Calculated properties

Within r²SCAN, Sn_Ca⁰ in Sn8CoCa2 (space group P4/mmm, no. 123) (33-atom cell) is found to have a mean outward shift of the defect site's first shell of neighbours of 0.012 Å and a largest shift of a host atom of 0.228 Å.

Within GGA-PBEsol, a (001)-oriented Y3NdS6 surface (space group P21/m, no. 11) (10.6 Å film) is found to have an ionization potential of 4.82 eV.

Within LAK, AlGeO3 (space group P-31m) (remark: doubtful: it includes the strain energy of another functional's geometry) is found to have an energy of formation of -2.50 eV per atom.

Within SevenNet-0 (machine-learned potential), a (10-10)-oriented In3Pd2Hf3 surface (space group P-62m, no. 189) (12.9 Å film) is found to have a surface energy of 1.49 J/m².

Within r²SCAN, Nb_Ag in 2H-AlAgO2 (1 in 8) is found to have a lattice constant a of 2.885 Å, a lattice constant c of 12.39 Å, a mean distance from the doped site to its 2 nearest neighbours of 2.014 Å and a change in volume per atom of 1.384 %.

V_O⁰ (site 1 of 2) in InScO3 (space group R3, no. 146) (40-atom cell, from the pure elements) was studied in r2SCAN+rVV10, where its defect formation energy equals 5.53 eV.

Within r²SCAN, a (110)-oriented Zr4Mg5 surface (space group I4/mmm, no. 139) (13.9 Å film) is found to have a density of states within about 0.2 eV of the Fermi level of 1.126 states/eV per atom.

Within SevenNet-l3i5 (machine-learned potential), RuLaBa2S5O (space group I4mm, no. 107) (remark: not the ground state) is found to have a highest zone-centre vibration of the computed cell of 851.5 cm⁻¹.